At the r²SCAN+rVV10 level, orthorhombic Bi2Au2Ca3 [Cmmm] shows a plasma energy along the a direction of 3.53 eV, a plasma frequency for light polarized along b of 3.33 eV, a Drude plasma frequency for E ∥ c of 6.79 eV and a largest plasma energy ħω_p along any direction of 6.79 eV.
According to r²SCAN+rVV10, hexagonal AlNb2B6 [P6/mmm] has a plasma energy along the a direction of 6.01 eV, a plasma frequency for light polarized along b of 6.01 eV, a Drude plasma frequency for E ∥ c of 4.97 eV and a largest plasma energy ħω_p along any direction of 6.01 eV.
At the r²SCAN+rVV10 level, TlSn2Se3 [P-3m1] shows a plasma energy along the a direction of 3.52 eV, a plasma frequency for light polarized along b of 3.52 eV, a Drude plasma frequency for E ∥ c of 3.92 eV and a largest plasma energy ħω_p along any direction of 3.92 eV.
According to r²SCAN+rVV10, trigonal AuGeTe [P3m1] has a plasma energy along the a direction of 7.76 eV, a plasma frequency for light polarized along b of 7.76 eV, a Drude plasma frequency for E ∥ c of 7.22 eV and a largest plasma energy ħω_p along any direction of 7.76 eV.
According to r²SCAN+rVV10, hexagonal Pd2SbTe [P-6m2] has a plasma energy along the a direction of 5.69 eV, a plasma frequency for light polarized along b of 5.69 eV, a Drude plasma frequency for E ∥ c of 5.39 eV and a largest plasma energy ħω_p along any direction of 5.69 eV.
According to r²SCAN+rVV10, rhombohedral InSb2Te4 [R-3m] has a plasma energy along the a direction of 2.89 eV, a plasma frequency for light polarized along b of 2.89 eV, a Drude plasma frequency for E ∥ c of 2.79 eV and a largest plasma energy ħω_p along any direction of 2.89 eV.
According to r²SCAN+rVV10, orthorhombic Bi3Ba2 [Immm] has a plasma energy along the a direction of 2.86 eV, a plasma frequency for light polarized along b of 5.70 eV, a Drude plasma frequency for E ∥ c of 1.04 eV and a largest plasma energy ħω_p along any direction of 5.70 eV.
According to r²SCAN+rVV10, monoclinic Cd2Tl3Na2Te5 [C2/m] has a plasma energy along the a direction of 2.06 eV, a plasma frequency for light polarized along b of 2.29 eV, a Drude plasma frequency for E ∥ c of 0.99 eV and a largest plasma energy ħω_p along any direction of 2.29 eV.